First-principles data

r2SCAN+rVV10 run on tetragonal ordered Mg₀.₅Hg₀.₅Se in I-42d finished: magnitude of CQ(Hg) = 9.72 MHz, maximum mercury nuclear quadrupole resonance (NQR) frequency = 4.86 MHz
r2SCAN+rVV10 with HSE06 band edges run on orthorhombic PtGe(001) on tetragonal BiOF(001) (remark: this method failed a lab check: a barrier's change between two metals on one substrate) finished: Ec − EF at the interface = 0.22 eV
r2SCAN+rVV10 run on OsF6 in Pnma finished: magnitude of ms(Os) with SOC = 0.84 Bohr magnetons
DFT-r2SCAN run on monoclinic Cs₄AgAuO in P2₁/m finished: zz component of the Au electric-field-gradient tensor in its principal axis system = 2.57 ×10²¹ V/m², quadrupole asymmetry parameter for gold = 0.68, magnitude of CQ(Au) = 34.0 MHz, maximum gold nuclear quadrupole resonance (NQR) frequency = 18.3 MHz
r2SCAN with spin–orbit coupling run on orthorhombic Hf₂CuGe₄ in Cmcm, valence-band holes (remark: The undoped crystal's own electrons and holes change the coefficient by 10 μV/K or more up to 10²¹ per cm³ at 300 K, up to 10²¹ at 600 K and up to 10²¹ at 900 K, and the second set's often at heavier doping and lower temperature too. Those values hang on the overlap, and on giving electrons and holes the same relaxation time) finished: (S²σ/τ)_max at room temperature = 0.88 ×10¹⁰ W/(m K² s), (S²σ/τ)_max at T = 600 K = 1.9 ×10¹⁰ W/(m K² s), (S²σ/τ)_max at T = 900 K = 3.1 ×10¹⁰ W/(m K² s)
DFT-r2SCAN run on largely disordered BaCr gate electrode on HfSiO₄, with 2 interfacial O atoms per nm² (remark: a learned potential made the glass) finished: unrelaxed work of separation = 2.229 J/m^2
DFT-r2SCAN run on monoclinic Rb₃BiF₇ in Cm finished: total magnetic moment per atom = 0.00 μB per atom
r2SCAN with HSE06 band edges run on monoclinic Sr₂TiO(PO₄)₂ in Cc, substitutional Nb on the Ti site (NbTi) (remark: further charges may be stable) finished: donor level (+1/0) below Ec = 0.71 eV
DFT-r2SCAN run on orthorhombic ScIrB₄ in Pbam, Ir-193 Moessbauer spectrometry finished: QS(Ir) = -0.60 mm/s, zz component of the Ir electric-field-gradient tensor in its principal axis system = -3.68 ×10²¹ V/m², quadrupole asymmetry parameter for iridium = 0.57
DFT-r2SCAN run on Fe₀.₆₂Co₀.₂₈Zr₀.₁ amorphous alloy (remark: a learned potential made the glass; the density missed its lab check) finished: mean coordination by solid-angle shells = 12.585, mean bond length by solid-angle shells = 2.629 Å
r2SCAN with HSE06 band edges run on RbCu2VS4 in Ama2, F on S's site, site 4b at 0.25 0.3 0.51, in the growth that favours it most (remark: further charges may be stable) finished: formation energy in the -1 charge state with the Fermi level at the valence band maximum = 2.82 eV
r2SCAN with spin–orbit coupling run on trigonal WMo₂Te₆ in P3m1 (remark: The undoped crystal's own electrons and holes change the coefficient by 10 μV/K or more up to 10¹⁸ per cm³ at 600 K and up to 10¹⁹ at 900 K, and the second set's often at heavier doping and lower temperature too. Those values hang on the gap, and on giving electrons and holes the same relaxation time. r2SCAN usually makes a gap too narrow. HSE06 gives these bands a gap of 0.87 eV) finished: number density of carriers of each sign without doping at room temperature = 6.1e+13 cm^-3
r2SCAN with spin–orbit coupling run on Gd2CF2 in P-3m1 finished: orbital contribution to the Gd magnetic moment with spins oriented along [0.07 0.14 1] = 0.015 Bohr magnetons, Gd orbital magnetic moment (spin quantization axis along a) = 0.013 Bohr magnetons
DFT-r2SCAN run on rhombohedral K₃Mn₂O₈ in R-3m finished: Curie point temperature = 63 K, spin-wave stiffness constant D = 323 meV Å², magnetic exchange stiffness (Aex) = 0.65 pJ/m
DFT-r2SCAN run on monoclinic ZrAuZn₃ in P2₁/m finished: magnitude of CQ(Au) = 96.8 MHz, maximum gold nuclear quadrupole resonance (NQR) frequency = 48.6 MHz
DFT-r2SCAN run on PuPt2 in Fd-3m finished: zz component of the Pt electric-field-gradient tensor in its principal axis system = -23.9 ×10²¹ V/m², quadrupole asymmetry parameter for platinum = 0.08
DFT-r2SCAN run on TiAgAu4 in Pmmm finished: quadrupole asymmetry parameter for titanium = 0.03, quadrupole asymmetry parameter for silver = 0.58
DFT-r2SCAN run on tetragonal BaAu₂In₂ in I4/mmm finished: zz component of the Au electric-field-gradient tensor in its principal axis system = -8.89 ×10²¹ V/m², quadrupole asymmetry parameter for gold = 0.00
DFT-r2SCAN run on tetragonal Mn₃Co₄Al in I4/mmm finished: lowest plasmon excitation energy = 16.55 eV, spectral width of the indefinite-permittivity range = 0.00 eV
DFT-r2SCAN run on tetragonal ZrTaAu in P4/nmm, Au-197 Moessbauer spectrometry finished: QS(Au) = -1.65 mm/s, zz component of the Au electric-field-gradient tensor in its principal axis system = -15.6 ×10²¹ V/m², quadrupole asymmetry parameter for gold = 0.00
r2SCAN+rVV10 run on monoclinic IrSbSe₄ in C2/m, Ir-193 Moessbauer spectrometry finished: QS(Ir) = 1.05 mm/s, zz component of the Ir electric-field-gradient tensor in its principal axis system = 6.51 ×10²¹ V/m², quadrupole asymmetry parameter for iridium = 0.55
DFT-r2SCAN run on orthorhombic LaY₂Au₂Zn₂Si₄ in Immm finished: zz component of the Au electric-field-gradient tensor in its principal axis system = -11.3 ×10²¹ V/m², quadrupole asymmetry parameter for gold = 0.43, magnitude of CQ(Au) = 150 MHz, maximum gold nuclear quadrupole resonance (NQR) frequency = 77.1 MHz
DFT-r2SCAN run on tetragonal V₂Ru₃Pt in I4₁/amd finished: zz component of the Pt electric-field-gradient tensor in its principal axis system = 3.67 ×10²¹ V/m², quadrupole asymmetry parameter for platinum = 0.00
DFT-r2SCAN run on tetragonal Y₂Ni₃GaGe₄ in P-4m2 finished: modulus of rigidity (G) = 35.1 GPa, Young's modulus (Y) = 96.0 GPa, universal anisotropy factor AU = 0.78
HSE06 with spin–orbit coupling run on rhombohedral ordered Cd₀.₈Zn₀.₂Te in R3m, valence-band holes finished: (S²σ/τ)_max at room temperature = 4.5 ×10¹⁰ W/(m K² s), (S²σ/τ)_max at T = 600 K = 13 ×10¹⁰ W/(m K² s), (S²σ/τ)_max at T = 900 K = 24 ×10¹⁰ W/(m K² s)
DFT-r2SCAN run on tetragonal LaPtAgSn₂ in P4/nmm finished: zz component of the Pt electric-field-gradient tensor in its principal axis system = -3.99 ×10²¹ V/m², quadrupole asymmetry parameter for platinum = 0.00
DFT-r2SCAN run on rhombohedral Mg₄PtAu₂ in R-3m, Au-197 Moessbauer spectrometry finished: QS(Au) = -0.67 mm/s, zz component of the Au electric-field-gradient tensor in its principal axis system = -6.27 ×10²¹ V/m², quadrupole asymmetry parameter for gold = 0.00
DFT-r2SCAN run on tetragonal Zr₃Cu₂Al in P4/mmm finished: ratio of bulk to shear moduli (K/G) = 2.86
DFT-r2SCAN run on monoclinic Y₄RhBi in P2₁/m finished: elastic stiffness C46 = 1.5 GPa
HSE06 with spin–orbit coupling run on rhombohedral Ga₂S₃ in R-3m finished: Seebeck coefficient along a at zero doping and T = 600 K = -670 uV/K, Seebeck coefficient along a at zero doping and T = 900 K = -427 uV/K, undoped thermopower at 600 K with ∇T along c = 14 uV/K, undoped thermopower at 900 K with ∇T along c = -4 uV/K
r2SCAN with HSE06 band edges run on monoclinic LiTiF₅ in C2/c, substitutional Nb on the Ti site (NbTi), in the growth limit that most favours this defect (remark: further charges may be stable) finished: defect formation energy with EF halfway between the VBM and CBM = -1.08 eV
r2SCAN+rVV10 run on rhombohedral ordered K₀.₅Li₀.₅HgBr₃ in R-3 finished: zz component of the Hg electric-field-gradient tensor in its principal axis system = 53.1 ×10²¹ V/m², quadrupole asymmetry parameter for mercury = 0.00, magnitude of CQ(Hg) = 497 MHz, maximum mercury nuclear quadrupole resonance (NQR) frequency = 248 MHz